{"formula": "ordered Sc5Sb1.5As1.5", "sg": "No. 189", "case": "Sc_As^0 center, 32-atom cell, from the pure elements", "xc": "r2SCAN", "formation enthalpy [eV]": 4.1}